Simulation summary

NbB2 (P-3m1), Bi substituting for Nb, 1 in 18 by r2SCAN+SOC => substitution energy 9.09 eV
Pd₄Ni, slab cut parallel to the (001) plane, thickness ≈ 9 Å, indexed as {100} in the underlying cubic cell by SCAN+rVV10 => net moment 0.41 μB/atom
Cu₂BiInSe₄ (I4̄2m), Ti_Bi center, 1 in every 4 substituted by DFT (r2SCAN) => lattice constant a 5.944 Å, lattice constant c 11.56 Å, mean distance from the doped site to its 4 nearest neighbours 2.511 Å, change in volume per atom -2.566 %
GaAl₂P₂Sb (I4̄m2) by DFT-PBEsol => volume 23.0 Å³/atom
β-KP2SbSe6 (P21), Ca substituting for K, 1 in 4 by r2SCAN+rVV10 (remark: doubtful: it includes the strain energy of another functional's geometry) => substitution energy -0.50 eV
NiCuZnAl (P4mm), neutral Cu_Zn center, vs. pure elements, 32 atoms/cell by hybrid DFT (HSE06) (remark: doubtful: it includes the strain energy of another functional's geometry) => defect formation energy 0.29 eV
TeSe₂ (C2), 2D sheet, layer count 5 by r2SCAN+D3(BJ)+SOC => ionization energy 5.12 eV
TaMnPt₂ (P4/mmm), neutral Pt_Mn center, vs. pure elements, 32 atoms/cell by r2SCAN+rVV10 => defect formation energy 0.30 eV
Ca3AuSn3Ge2 (P-62m), (10-10) surface, 19.6 Å film by rev-vdW-DF2 => work function 3.26 eV
TlAlPo₂ (I4/mcm), (101) slab, 10.7 Å thick layer by hybrid DFT (HSE06) => surface energy 0.29 J/m2
Ti3WNi2 (P4/mmm), (110) surface, 6.6 Å film by DFT-PBEsol => surface energy 2.34 J/m2
TaIrSi (Pnma), (001) slab, 14.5 Å thick layer by HSE12s => density of states within about 0.2 eV of the Fermi level 0.475 states/eV per atom
Sr2Ag2Ge (C2/c), (100) surface, 9.8 Å film by DFT (LDA) (remark: doubtful: it includes the strain energy of another functional's geometry) => surface energy 0.81 J/m2
CuAsSe (Pnma) by BLYP => density of states within about 0.4 eV of the Fermi level 0.125 states/eV per atom
YLuCl6 (Fm-3m) by PET-MAD-S 1.6 (machine-learned potential) => volume 35.7 Å³/atom
CuZnOS (P3m1), (112̄0) slab, 5.0 Å thick layer by DFT (LDA) => surface energy 1.03 J/m2
Pd₇Al₃ (P1̄) by DFT (r2SCAN) => lattice constant a 4.059 Å, lattice constant b 5.416 Å, lattice constant c 7.082 Å
Sc₃Sb₂S (P3̄m1), (112̄0) slab, 5.9 Å thick layer by HISS (remark: doubtful: it includes the strain energy of another functional's geometry) => surface energy 1.06 J/m2
U₂Co₂Al (P4/mbm), (100) slab, 3.5 Å thick layer by DFT (LDA) => net moment 0.25 μB/atom
CrRu₂Be (Fm3̄m) by DFT (r2SCAN) => volume 11.7 Å³/atom
NbAgGa₂ (P4/mmm), Al_Ga center, 1 in every 16 substituted by DFT (r2SCAN) => density of states within about 0.4 eV of the Fermi level 0.281 states/eV per atom
Y₂AuCuSi₂ (P6̄m2) by DFT-PBEsol => density of states within about 0.2 eV of the Fermi level 0.455 states/eV per atom, shear modulus (Hill average) 55.28 GPa, Young's modulus (Hill average) 141.2 GPa, elastic constant C11 219.7 GPa, elastic constant C12 79.29 GPa, elastic constant C13 76.46 GPa
Sc₁₀Sn₃Sb₃ (P6̄2m) by DFT-PBEsol => density of states within about 0.4 eV of the Fermi level 0.828 states/eV per atom
Y₂PtIn, slab cut parallel to the (110) plane, approximately 10 Å thick, indexed in the ordered unit cell, with Cd on the outermost In sites by hybrid DFT (HSE06) (remark: doubtful: this k-mesh is coarse for a metal) => work function 3.37 eV
orthorhombic InS, Cr_S center, 1 in every 16 substituted by PBEsol+DMFT => largest lasting moment of a d shell in the paramagnet 4.333 μB, largest instantaneous moment of a d shell 4.417 μB
rock-salt InAs (Fm-3m) by vdW-DF-cx (remark: doubtful: it includes the strain energy of another functional's geometry) => energy of formation -0.06 eV/atom; vs lab value: InAs (F-43m): formation enthalpy = -58.6 kJ/mol (298 K)
PtSSe (Pm), 2D sheet, layer count 2 by rVV10 => electron affinity 4.94 eV
MoI₃ (Pmmn), Te_I center (site 2 of 4), 1 in every 24 substituted by MACE-MPA-0 (machine-learned potential) (remark: doubtful: it includes the strain energy of another functional's geometry) => substitution energy 0.44 eV
Co₄Zn (I4/m), (110) slab, 11.8 Å thick layer by DFT-PBEsol => work function 4.44 eV
Sr₂Au (Pnnm) by DFT (r2SCAN) => lattice constant a 7.256 Å, lattice constant b 7.557 Å, lattice constant c 4.553 Å
CaNi₄Si₆ (I4̄2m), (001) slab, 8.4 Å thick layer by r2SCAN+rVV10 => surface energy 1.33 J/m2
Sc4As3Se (Pm-3m) by hybrid DFT (HSE06) => Poisson's ratio (Hill average) 0.223, longitudinal speed of sound in a polycrystal 6.012 km/s, transverse speed of sound in a polycrystal 3.588 km/s, elastic Debye temperature 433.4 K